- β-Ga2O3 (C2/m), Li on Ga's site, charge -2, at a 6-fold site of Ga, Cs symmetry, atom: the defect's Li, with 6 O as neighbours: DFT-r2SCAN on-site force constant (stiffest axis, with all other atoms held) 4.80 eV/Å², on-site force constant (middle axis, with all other atoms held) 4.14 eV/Å², on-site force constant (softest axis, with all other atoms held) 2.87 eV/Å²
- alpha-Al2O3 (R-3c), C on O's site next to C on O's site, charge +1, C1 symmetry, atom: one of the defect's two C, with 1 C and 3 Al as neighbours: DFT-r2SCAN on-site force constant (stiffest axis, with all other atoms held) 53.2 eV/Å², on-site force constant (middle axis, with all other atoms held) 17.4 eV/Å², on-site force constant (softest axis, with all other atoms held) 12.9 eV/Å²
- ZnTe (No. 216), hydrogen interstitial, charge +1, C3v symmetry, atom: the defect's H, with 1 Te and 1 Zn as neighbours: DFT-r2SCAN on-site force constant (stiffest axis, with all other atoms held) 13.9 eV/Å², on-site force constant (middle axis, with all other atoms held) 0.36 eV/Å², on-site force constant (softest axis, with all other atoms held) 0.36 eV/Å², harmonic zero-point energy with H less that with D 46 meV
- wurtzite GaN (No. 186), defect pair of gallium-site indium and a beryllium interstitial, charge +2, Cs symmetry, atom: the defect's Be, with 3 N and 5 Ga as neighbours: DFT-r2SCAN on-site force constant (stiffest axis, with all other atoms held) 20.5 eV/Å², on-site force constant (middle axis, with all other atoms held) 17.3 eV/Å², on-site force constant (softest axis, with all other atoms held) 8.25 eV/Å²
- zinc-blende GaAs (No. 216), defect pair of arsenic-site carbon and gallium on the arsenic site, charge -1, Cs symmetry, atom: the defect's C, with 4 Ga as neighbours: DFT-r2SCAN (remark: the structure may be metastable in r2SCAN; a nearby empty level may soften the modes too much; may depend on the cell's size and k-points) on-site force constant (stiffest axis, with all other atoms held) 14.3 eV/Å², on-site force constant (middle axis, with all other atoms held) 13.2 eV/Å², on-site force constant (softest axis, with all other atoms held) 12.9 eV/Å²
- h-BN (No. 194), defect pair of nitrogen-site oxygen and a hydrogen interstitial, at the measured lattice, charge 0, Cs symmetry, atom: the defect's H, with 1 B as neighbours: DFT-r2SCAN on-site force constant (stiffest axis, with all other atoms held) 24.4 eV/Å², on-site force constant (middle axis, with all other atoms held) 4.69 eV/Å², on-site force constant (softest axis, with all other atoms held) 4.00 eV/Å², harmonic zero-point energy with H less that with D 83 meV